First-principles data

reaction Rh(CH2CHCHCH2)(Cp)* → Rh(CH2CHCHCH2)* + (Cp)* on Rh(111) precovered with 1.9 (Cp) per nm², 1.57 nm² cell; optB88-vdW//rev-vdW-DF2 (remark: the same calculation in rev-vdW-DF2 missed its lab check on clean surfaces' barriers; an adsorbate's ring lies on the surface, and has nearly left its metal; an adsorbed state may be short-lived; no saddle, as the path falls straight to the products); E_max(proposed path) − E(adsorbed reactant): 0.01 eV
the reaction Ni(PF3)3* → Ni(PF3)2* + PF3* on Al-terminated Ni2Al3(10-11); rev-vdW-DF2 (remark: this method missed its lab check; no saddle was found on the path); E_max(proposed path) − E(adsorbed reactant): 0.03 eV